Within LAK on r2SCAN geometries, a Zn atom (bonded to 4 O; 2.51 Å from the defect) at interstitial H (charge -1; as H on metal; nearest metals Zn at 1.8 Å, In at 1.9 Å, Zn at 2.5 Å, In at 3.4 Å and Zn at 3.5 Å) in amorphous InGaZnO4 (cooled at 3 K/ps) (remark: such values missed their lab check; a learned potential made the glass; usually not the lowest form at this charge; includes a lasting rearrangement of the glass) is found to have a zinc-67 quadrupolar coupling C_Q of -16.1 MHz.